Calculated properties

Calculations on ScAu (Pm-3m) (r2SCAN structure) with r²SCAN (remark: the lattice has imaginary phonons at 295 K in one or more functionals) yield a ballistic conductance per area (across the (001) plane) of 0.678 ×10¹⁵ S/m², a ballistic conductance per area (across the (110) plane) of 0.783 ×10¹⁵ S/m² and a ballistic conductance per area (across the (111) plane) of 0.845 ×10¹⁵ S/m².
With r²SCAN, we obtain for an O interstitial defect in 4H-CSi (4H polytype, charge -2) (remark: such values missed their lab check) an initial-state C 1s binding-energy shift from the perfect crystal (mean over 6 atoms 2.3 Å from the defect's centre) of -1.37 eV, an initial-state C 1s binding-energy shift from the perfect crystal (one atom 3.7 Å from the defect's centre) of -0.90 eV and an initial-state C 1s binding-energy shift from the perfect crystal (one atom 3.8 Å from the defect's centre) of -0.86 eV.
With r²SCAN+rVV10, we obtain for Hf<sub>0.5</sub>Zr<sub>0.5</sub>O<sub>2</sub> (tetragonal, P42/nmc, (100) orientation) between the Si-terminated (001) faces of two CoSi<sub>2</sub> electrodes shorted together (8 cation planes thick, ordered alloy, clamped to the polar phase's lattice, pseudocubic indices, fourfold axis in the plane along the polar phase's long axis, fluorite-type CoSi2 strained to fit the film, abrupt single-domain model, at the narrower of its two interfaces) (remark: not checked against measurements; the electrode is strained by up to 5.1%; the film didn't stay uniform, so its phase and any polarization are only the starting ones; the film reconstructed here) a distance from the film's outermost cations to the electrode's first plane of 2.47 Å, a buckling of the electrode's first plane of 0.12 Å, a Bader charge of the nearer half of the electrode of 2.74 e/nm², a mean Bader charge of the film's outermost O of -1.49 e and a greatest height of the film's O beyond its outermost cations of 0.85 Å.
Calculations on a N interstitial defect in monoclinic GaInO<sub>4</sub>Zn (P2/m) (Ga and Zn ordered in rows, charge +3, C1 symmetry, local vibrational mode: the highest of 3 found about its light atoms, mainly a stretch of O-N) with r²SCAN (remark: further local modes may be missing) yield a share of the mode's kinetic energy (on the defect's N) of 0.58, a share of the mode's kinetic energy (on an O 1.25 Å from the defect's N) of 0.39 and a share of the mode's kinetic energy (on an O 1.28 Å from the defect's N) of 0.02.
Calculations on polar orthorhombic (Pca21) Hf0.5Zr0.5O2 with Mg on 3.12% of the cation sites, compensating vacancies on 1.56% of the O sites and uncompensated vacancies on 3.12% of the O sites (stress-free, one quasi-random Zr16Hf15MgO61 cell, single domain, axis 1 the long one and 3 along the polarization as counted from fluorite) with r²SCAN (remark: not checked against measurements) yield an elastic constant C11 of 333 GPa, an elastic constant C22 of 380 GPa, an elastic constant C33 of 376 GPa, an elastic constant C23 of 124 GPa, an elastic constant C13 of 101 GPa and an elastic constant C12 of 128 GPa.
With r²SCAN ΔSCF on r²SCAN+rVV10 geometries, we obtain for an N atom (bonded to H and 2 C, and to Al of the surface) of intact adsorbed pyrrole on RuAl(110) (clean surface) (coverage 1.00 per nm²) (remark: not checked against measurements) a core-level N 1s binding-energy shift (relative to N bonded to H and 2 C in gaseous pyrrole, after adding the adsorbate-free surface's work function) of -1.81 eV, an initial-state part of the N 1s shift (relative to N bonded to H and 2 C in gaseous pyrrole, after adding the adsorbate-free surface's work function) of 1.04 eV and a final-state (screening) part of the N 1s shift (relative to N bonded to H and 2 C in gaseous pyrrole, after adding the adsorbate-free surface's work function) of -2.85 eV.
With TASK on r²SCAN geometries, we obtain for SiGe (F-43m) with B on 3.12% of the Si sites (7.3×10²⁰ cm⁻³) (ordered alloy, periodic array of neutral dopants, at the undoped r2SCAN lattice, no spin-orbit coupling) (remark: the same calculation in HSE06 missed its lab check) an optical effective mass (undoped host with as many holes in rigid bands) of 0.293 m_e and a unscreened plasma energy (undoped host with as many holes in rigid bands) of 1.86 eV.
With r²SCAN, we obtain for a P vacancy next to N at the P position in InP (charge +3, Cs symmetry, local vibrational mode: the 3rd highest of 3) an isotope shift of the harmonic wavenumber (¹⁵N in place of ¹⁴N at the defect's N) of -12.0 cm-1.
With HISS, we obtain for a Si dangling bond back-bonded to three O atoms near the interface of SiO<sub>2</sub> on Si<sub>0.75</sub>Ge<sub>0.25</sub>(001) strained to Si (3.6 Å into the amorphous SiO2 from interface 2, total charge 0, reaction: Si-H + HF → Si-F + H2) (remark: one path at one site in one model; the products have a lower arrangement; not checked against measurements) an energy of the final state relative to the neutral passivated site alone and HF in the gas of -1.26 eV.
With HSE, we obtain for threefold-coordinated Si atom bonded to two Si and one O, close to the SiO<sub>2</sub>/Si(001) interface (1.2 Å into the Si from interface 1, total charge 0, reaction: Si• + HCl → Si-Cl + H) (remark: one path at one site in one model; the released atom ends up bonded, not free; an end point may not be fully relaxed; the path dips below its start; not checked against measurements) an energy of the initial state relative to the neutral dangling bond alone and HCl in the gas of 0.51 eV.
With DD-r²SCAN, we obtain for a vacancy of Ga in wurtzite GaN (P63mc) (in its lowest form at each charge) (remark: the spin is unsure; not checked against measurements) a relaxation volume (charge 0) of 2.7 Å³, a slope of the formation energy with tensile biaxial strain in the (001) plane (charge 0) of -53 meV/% and a slope of the formation energy with tensile strain under uniaxial stress along [100] (charge 0) of -18 meV/%.
With ωB97X-D3(BJ), we obtain for gaseous Mo(NtBu)2(NH2)⁺ (singlet, cation of: amidobis(tert-butylimido)molybdenum) a zero-point energy of 7.678 eV.
Calculations on the polar Pca2₁ phase of HfO<sub>2</sub> with 12.5 cat.% Y and 12.5 cat.% Nb (stress-free, one quasi-random Hf24Y4Nb4O64 cell, lowest unconstrained path found for polarization reversal in 32 formula units) with r²SCAN+rVV10 (remark: not checked against measurements) yield a switching barrier of 35.9 meV per formula unit.
With PBEsol ΔSCF on r²SCAN+rVV10 geometries, we obtain for a Ti atom (bonded to 4 F, and to 2 O of the surface) of intact adsorbed TiF4 on (101)-oriented α-cristobalite SiO<sub>2</sub> with a single-silanol surface concentration of 4.9 × 10¹⁴ cm⁻² (coverage 0.61 per nm²) (remark: not checked against measurements; less sure, as electrons probably drifted into a level that the hole pulls down; less sure for a transition metal in a compound) a core-level Ti 2p3/2 binding-energy shift (relative to Ti bonded to 4 F in gaseous TiF4) of -1.55 eV.
Calculations on the reaction CH<sub>3</sub>CH<sub>2</sub>CH<sub>2</sub>CH<sub>2</sub>* → CH<sub>3</sub>CH<sub>2</sub>CH<sub>2</sub>CH* + H* on Ru/Si-terminated CsCl-type RuSi(110) with harmonic transition-state theory on rev-vdW-DF2 (remark: this method missed its lab check on barriers) yield a log10 of the forward rate constant in s⁻¹ (200 °C) of 5.7, a log10 of the forward rate constant in s⁻¹ (300 °C) of 7.0, a log10 of the forward rate constant in s⁻¹ (400 °C) of 7.9 and a log10 of the backward rate constant in s⁻¹ (300 °C, per site at unit coverages) of 9.8.
Calculations on a N self-interstitial next to a H interstitial defect in AlN (charge -1, spin 1/2, about Cs symmetry, nucleus: Al with 4 N at 1.76 to 1.92 Å, 1.76 Å from the atom with the most spin) with DD-PBE0 on HSE06 geometries (remark: this charge is never the stable one; the isotropic part lacks core polarization) yield an isotropic ²⁷Al hyperfine coupling a of -26.2 MHz and an axial ²⁷Al hyperfine coupling b (A∥ = a + 2b) of 2.86 MHz.
With r²SCAN ΔSCF on r²SCAN+rVV10 geometries, we obtain for a Cl atom (bonded to Mo, and to Ir of the surface; Cl-Mo 2.41 Å, Cl-surface Ir 2.39 Å; one of 2 alike) of intact adsorbed MoCl5 on clean (111) surface of iridium (coverage 0.98 per nm²) (remark: its lab check passed, but had no case like this; may be in another magnetic state) a core-level Cl 2p3/2 binding energy (from the Fermi level, calibrated to one measured line) of 198.11 eV.
With transition-state theory with Eckart tunneling on ωB97M-V//ωB97X-D3(BJ), we obtain for the gas-phase reaction C6H5NH2 + SiH(OSiH3)3 → H2 + Si(OSiH3)3(NHC6H5) (second reactant: a molecular model of a hydride; surface modeled: silica) (remark: not checked against measurements) a log10 of the rate constant in cm³ molecule⁻¹ s⁻¹ (100 °C, high-pressure limit) of -36.8, a log10 of the rate constant in cm³ molecule⁻¹ s⁻¹ (200 °C, high-pressure limit) of -32.7, a log10 of the rate constant in cm³ molecule⁻¹ s⁻¹ (300 °C, high-pressure limit) of -29.9 and a log10 of the rate constant in cm³ molecule⁻¹ s⁻¹ (400 °C, high-pressure limit) of -27.9.
With optB88-vdW//rev-vdW-DF2, we obtain for the surface reaction Ni(CH<sub>2</sub>CHCH<sub>2</sub>)* → Ni(CH<sub>2</sub>CHCH)* + H* on the Ni-terminated δ-Ni<sub>2</sub>Si(100) surface (axes b < a < c) (remark: this method puts whole depositions too far uphill) a reaction energy (each species adsorbed separately) of 0.61 eV.
Calculations on gaseous TaCl4(OtBu) (name: (tert-butoxo)tetrachlorotantalum) with ωB97M-V//ωB97X-D3(BJ) (remark: not checked against measurements) yield an adiabatic ionization energy of 9.58 eV, a vertical electron affinity of 1.86 eV, an adiabatic electron affinity of 2.17 eV and an anion vertical detachment energy of 2.51 eV.
Calculations on the reaction Ru(C2H5)Cp(CO)2* → Ru(CH3CH)Cp(CO)2* + H* on Ru(0001) precovered with 7.5 H per nm² (1.59 nm² cell) with harmonic transition-state theory on optB88-vdW//rev-vdW-DF2 (remark: the same calculation in rev-vdW-DF2 missed its lab check on clean surfaces' barriers; may be too fast, as any rise to the separated fragments isn't counted) yield a log10 of the forward rate constant in s⁻¹ (200 °C) of 11.2, a log10 of the forward rate constant in s⁻¹ (300 °C) of 11.5, a log10 of the forward rate constant in s⁻¹ (400 °C) of 11.8 and a log10 of the reaction probability per collision from the gas (300 °C, if the layer doesn't block it) of 0.0.
Calculations on aqueous-phase [VO<sub>2</sub>(C<sub>2</sub>H<sub>4</sub>NO<sub>2</sub>)(OH)]− (trigonal bipyramidal, singlet, ligand bound by 1 amine N and 1 carboxyl O; ligand, in any protonation state: glycinate) with ωB97M-V/SMD//B3LYP-D4 with 12 explicit outer waters yield a total intrinsic atomic orbital charge on the outer waters of -0.36 e.
With r²SCAN+rVV10, we obtain for vacancy-compensated Sr-doped Pca2₁ HfO<sub>2</sub>, Sr on 3.12% of cation sites and vacancies on 1.56% of O sites ((001) film at -1% biaxial strain, one quasi-random Hf31SrO63 cell, single domain, axis 1 the long one and 3 along the polarization as counted from fluorite) (remark: not checked against measurements) an elastic constant C44 of 97 GPa, an elastic constant C55 of 97 GPa and an elastic constant C66 of 136 GPa.
With rev-vdW-DF2, we obtain for bond scission in adsorbed CCHCHC to give 2 CHC* on the N/Ti-terminated surface of TiN(100) (remark: this method missed its lab check; a much lower path may exist) an activation barrier from the adsorbed reactant of 2.06 eV.
With r²SCAN+rVV10, we obtain for the etch step (*Ge)(*GeH)2GeH + HBr(g) → (*Ge)(*GeH)2GeBr + H2(g) (HBr replacing H) on H-terminated Ge(110) (one H per surface Ge atom) (1.36 nm² cell) (remark: not checked against measurements) an adsorption energy before reaction (negative if bound) of -0.16 eV, a reaction energy (from the separated reactants to the separated products) of -0.90 eV and a reaction energy (from the separated reactants to the adsorbed products, before desorption) of -0.30 eV.
With r²SCAN-D4//PBE0-D3(BJ), we obtain for the gas-phase reaction Hf(NMe2)4(PMe3) → Hf(NMe2)4 + PMe3 (remark: not checked against measurements) a bond dissociation enthalpy at 298 K of 47.9 kJ/mol.
Calculations on the reaction SiF3* → SiF2* + F* on Ni/Si-terminated NiSi(111) with r²SCAN+rVV10//rev-vdW-DF2 (remark: not checked against measurements) yield a reaction energy (each species adsorbed separately) of -0.34 eV.
Calculations on Er-substituted wurtzite GaN (16.7% cation-site substitution) (stress-free, one quasi-random Ga40Er8N48 cell) with HSE06 on r²SCAN+rVV10 geometries (remark: this method missed its lab check; 4f levels left out) yield a calculated band gap (counting any defect levels) of 3.19 eV.
With r²SCAN, we obtain for the interfacial boron interstitial in coincidence-matched C54-TiSi<sub>2</sub>(001)/TiN(111) with the TiN slab terminated by Ti (most stable interstitial site, one solute atom per 1.38 nm², matched at 7:19 surface cells, rotated by 4.2°, TiN strained by -3.1% and -3.6%, with a the shortest axis and c the longest) (remark: not checked against measurements; an idealized interface, with no sites tried inside the TiN; may not be fully relaxed; the host has moments that may be an artifact; the interface was relaxed in a higher electronic state) a segregation energy from an interstitial site in bulk TiSi2 (negative if bound) of -1.21 eV.
Calculations on a Ru interstitial defect in monoclinic HfO<sub>2</sub> (P2<sub>1</sub>/c) (net spin 1 μB at charge -1 and 0 μB at charge -2) with HISS (remark: one charge is never the lowest (negative U); the host also self-traps holes; such values missed their lab check) yield a vertical emission energy if radiative (hole capture at charge -2) of 4.61 eV.
Calculations on cubic O<sub>3</sub>SrTi (Pm-3m) (cubic perovskite structure, in tension along [111], other stresses relaxed) with GGA-PBEsol (remark: in r2SCAN the structure is unstable, or nearly so, even before it's strained) yield a true tensile stress (at 30% tensile strain) of 51.9 GPa, a true tensile stress (at 32.5% tensile strain) of 53.7 GPa, a true tensile stress (at 35% tensile strain) of 55.3 GPa, a true tensile stress (at 37.5% tensile strain) of 56.5 GPa, a true tensile stress (at 40% tensile strain) of 57.3 GPa and a true tensile stress (at 42.5% tensile strain) of 57.7 GPa.
Calculations on an As dangling bond with mixed Al/Ga/In back bonds (one of each) near the As-terminated In<sub>0.5</sub>Ga<sub>0.5</sub>As(001)/Al<sub>2</sub>O<sub>3</sub> interface (1.0 Å into the In0.5Ga0.5As from interface 2, the lower As-terminated (001) face of In0.5Ga0.5As against Al2O3, total charge 0, reaction: As• + NH3 → As-NH2 + H) with r²SCAN + harmonic transition-state theory (remark: one path at one site in one model; the bonds that change differ from those named; the released atom ends up bonded, not free; only H's modes are counted; no tunnelling; not checked against measurements) yield a kinetic isotope effect on the forward rate, hydrogen over deuterium (at 125 °C) of 6.0, a kinetic isotope effect on the forward rate, hydrogen over deuterium (at 400 °C) of 2.9, a kinetic isotope effect on the reverse rate, hydrogen over deuterium (at 125 °C) of 2.3 and a kinetic isotope effect on the reverse rate, hydrogen over deuterium (at 400 °C) of 1.8.